Simulation summary

[MACE-MPA-0 (machine-learned potential)] GeCr2VSe2S4 [P1, no. 1]: polycrystalline transverse sound velocity = 2.693 km s⁻¹, θD from elastic constants = 335.2 K
[rMS-RPBEl] RhCo2Ni [P4mm, no. 99]: DOS within ~0.2 eV of EF = 0.991 states/eV per atom, mean Fermi speed = 3.476 10⁵ m/s, spin polarization near the Fermi level = -52.49 %, largest local magnetic moment (spin contribution) = 1.911 μB
[r²SCAN+rVV10] 3R-gallium selenide, magnesium on the gallium site (MgGa) (site 1 of 2), 1 in 14: substitution energy = 0.07 eV
[LDA] NbCo(001) [Pnma, no. 62], 7.5 Å film: work function φ = 3.90 eV
[HSE06+D3(BJ)] Ti2PS2 [R-3m, no. 166]: DOS within ~0.4 eV of EF = 0.333 states/eV per atom
[r²SCAN+SOC] Ta2WMoC4 [P3m1, no. 156], hafnium on the tantalum site (HfTa) (site 1 of 2), 1 in 8: substitution energy = 0.57 eV
[MACE-MPA-0 (machine-learned potential)] Hf3Mo2Pd [Cmmm, no. 65]: lowest zone-centre optic mode frequency (negative when imaginary) = 69.67 cm^-1
[PBEsol] MgZrRuRh [P4mm, no. 99], tin on the magnesium site (SnMg), 1 in 8: DOS within ~0.4 eV of EF = 0.422 states/eV per atom
[HISS] YFe4Si2 [P4_2/mnm, no. 136]: DOS within ~0.4 eV of EF = 0.355 states/eV per atom, spin polarization near the Fermi level = -15.44 %, largest local magnetic moment (spin contribution) = 2.889 μB
[TPSS] IrNi2Zn4 [I4/mmm, no. 139], ruthenium on the iridium site (RuIr), 1 in 4: DOS within ~0.4 eV of EF = 0.373 states/eV per atom
[HSE06] InAlS2 [P-1, no. 2]: formation energy = -0.89 eV per atom
[r2SCAN] MgTiFe4 [F-43m, no. 216], manganese on the magnesium site (MnMg), 1 in 4 (remark: doubtful): substitution energy = -0.65 eV
[HSE06] InGa3P3Sb(11-20) [P3m1, no. 156], 4.0 Å film: computed smallest direct gap = 2.479 eV
[PBEsol] BaScZn2(110) [P4/mmm, no. 123], 10.0 Å film: DOS within ~0.2 eV of EF = 0.848 states/eV per atom
[HSE06] ScMoO2(10-10) [R-3m, no. 166], 4.4 Å film (remark: doubtful): DOS within ~0.2 eV of EF = 0.210 states/eV per atom
[r2SCAN] FeCoPt2 [Cm, no. 8], neutral platinum on the cobalt site (PtCo), 36-atom cell (remark: doubtful: this method may have relaxed the cell to another structure than the given one): DOS within ~0.4 eV of EF = 0.585 states/eV per atom, spin polarization near the Fermi level = -50.12 %, M_tot per cell = 51.61 μB, largest local magnetic moment (spin contribution) = 3.331 μB
[SevenNet-0 (machine-learned potential)] BaAu2GaGe [I-4m2, no. 119]: elastic modulus C44 = 18.08 GPa, Poisson's ratio νH in the Hill approximation = 0.390
[DD-RSH-CAM] Mg2OS [Pmmn, no. 59]: computed largest Eg near the Fermi energy = 5.204 eV, computed ε(lowest unoccupied) − ε(highest occupied) = 5.204 eV
[SG4] Ir3CuZn4 [I4/mmm], (100) surface, 10.5 Å film: DOS within ~0.2 eV of EF = 0.457 states/eV per atom
[HSE06] CuSnZnMnSe4 [C2, no. 5]: net magnetization = 0.51 μ_B/atom
[r2SCAN] Sn5As4P [I4/mmm, no. 139] (remark: doubtful): DOS within ~0.2 eV of EF = 0.394 states/eV per atom
[MACE-MPA-0 (machine-learned potential)] rutile ruthenium dioxide, hydrogen on the oxygen site (HO), 1 in 16: substitution energy = 2.77 eV
[PBEsol] Ag3Al7 [C2/m], (110) surface, 8.7 Å film: computed bandgap = 0.00 eV
[r2SCAN] Rb3NbSe3Te [R3m, no. 160], neutral interstitial niobium (Nb(i)), 32-atom cell, from the pure elements: defect formation enthalpy ΔHf = 2.34 eV